Computed values

La<sub>2</sub>Pt<sub>4</sub>InSi<sub>3</sub> (space group P-4m2, tetragonal), neutral Si-site vacancy (V<sub>Si</sub>) (4-fold site), 30-atom cell by r²SCAN+SOC → electronic density of states near the Fermi level (within about 0.4 eV) 0.540 states/eV per atom